{"compound": "Zr12InSn3", "space_group": "P4/mmm", "method": "r2SCAN", "spectral width of the hyperbolic regime [eV]": 0.00, "average imaginary part of the interband relative permittivity (800–2500 nm)": 47}
{"compound": "Ag2AuGe", "space_group": "C2/c", "method": "r2SCAN", "spectral width of the hyperbolic regime [eV]": 0.00, "average imaginary part of the interband relative permittivity (800–2500 nm)": 42}
{"compound": "Fe2Zn", "space_group": "Cmcm", "method": "r2SCAN", "spectral width of the hyperbolic regime [eV]": 0.00, "average imaginary part of the interband relative permittivity (800–2500 nm)": 25}
{"compound": "Ca3ScGa4", "space_group": "P4/mmm", "method": "r2SCAN", "spectral width of the hyperbolic regime [eV]": 0.00, "average imaginary part of the interband relative permittivity (800–2500 nm)": 28}
{"compound": "TlOsOBr4", "space_group": "C2/m", "method": "r2SCAN+rVV10", "spectral width of the hyperbolic regime [eV]": 0.65, "average imaginary part of the interband relative permittivity (800–2500 nm)": 8.9}
{"compound": "Sr4Cu3Ga", "space_group": "Pmm2", "method": "r2SCAN", "spectral width of the hyperbolic regime [eV]": 0.00, "average imaginary part of the interband relative permittivity (800–2500 nm)": 27}
{"compound": "LuPd2Si2", "space_group": "I4/mmm", "method": "r2SCAN", "spectral width of the hyperbolic regime [eV]": 0.00, "average imaginary part of the interband relative permittivity (800–2500 nm)": 27}
{"compound": "Sc4NiPd2Ag", "space_group": "R-3m", "method": "r2SCAN", "spectral width of the hyperbolic regime [eV]": 0.00, "average imaginary part of the interband relative permittivity (800–2500 nm)": 13}
{"compound": "Y3Mg3PdZn2", "space_group": "P-62m", "method": "r2SCAN", "spectral width of the hyperbolic regime [eV]": 0.00, "average imaginary part of the interband relative permittivity (800–2500 nm)": 32}
{"compound": "Ta3SnC2", "space_group": "P63/mmc", "method": "r2SCAN", "spectral width of the hyperbolic regime [eV]": 0.00, "average imaginary part of the interband relative permittivity (800–2500 nm)": 51}
{"compound": "YbPdAl2", "space_group": "Cmcm", "method": "r2SCAN", "spectral width of the hyperbolic regime [eV]": 0.00, "average imaginary part of the interband relative permittivity (800–2500 nm)": 42}
{"compound": "VW", "space_group": "Cmmm", "method": "r2SCAN", "spectral width of the hyperbolic regime [eV]": 0.00, "average imaginary part of the interband relative permittivity (800–2500 nm)": 27}
{"compound": "LaRhPdSn2", "space_group": "P21/m", "method": "r2SCAN", "spectral width of the hyperbolic regime [eV]": 0.00, "average imaginary part of the interband relative permittivity (800–2500 nm)": 36}
{"compound": "La2Ni4GeP3", "space_group": "P4mm", "method": "r2SCAN", "spectral width of the hyperbolic regime [eV]": 0.00, "average imaginary part of the interband relative permittivity (800–2500 nm)": 26}
{"compound": "Y3Ni4Sn2", "space_group": "C2/m", "method": "r2SCAN", "spectral width of the hyperbolic regime [eV]": 0.00, "average imaginary part of the interband relative permittivity (800–2500 nm)": 36}
{"compound": "Li6Au5Cd", "space_group": "Immm", "method": "r2SCAN", "spectral width of the hyperbolic regime [eV]": 0.00, "average imaginary part of the interband relative permittivity (800–2500 nm)": 27}
{"compound": "Sr2SnBi4", "space_group": "I4/mmm", "method": "r2SCAN+rVV10", "spectral width of the hyperbolic regime [eV]": 0.00, "average imaginary part of the interband relative permittivity (800–2500 nm)": 33}
{"compound": "Nb2Fe3Zn", "space_group": "P63/mmc", "method": "r2SCAN", "spectral width of the hyperbolic regime [eV]": 0.00, "average imaginary part of the interband relative permittivity (800–2500 nm)": 56}
{"compound": "Pt3AuB", "space_group": "C2/m", "method": "r2SCAN", "spectral width of the hyperbolic regime [eV]": 0.00, "average imaginary part of the interband relative permittivity (800–2500 nm)": 40}
{"compound": "Ta4GeC2Sb", "space_group": "P-6m2", "method": "r2SCAN", "spectral width of the hyperbolic regime [eV]": 0.00, "average imaginary part of the interband relative permittivity (800–2500 nm)": 31}
{"compound": "BaPdPt2Ga4", "space_group": "R-3m", "method": "r2SCAN", "spectral width of the hyperbolic regime [eV]": 0.00, "average imaginary part of the interband relative permittivity (800–2500 nm)": 36}
{"compound": "Y2Pt3AuSi4", "space_group": "P-4m2", "method": "r2SCAN", "spectral width of the hyperbolic regime [eV]": 0.00, "average imaginary part of the interband relative permittivity (800–2500 nm)": 22}
{"compound": "IrIn6Bi2", "space_group": "Amm2", "method": "r2SCAN+rVV10", "spectral width of the hyperbolic regime [eV]": 0.00, "average imaginary part of the interband relative permittivity (800–2500 nm)": 55}
{"compound": "Ba2Pd4SnBi3", "space_group": "P-4m2", "method": "r2SCAN+rVV10", "spectral width of the hyperbolic regime [eV]": 0.00, "average imaginary part of the interband relative permittivity (800–2500 nm)": 29}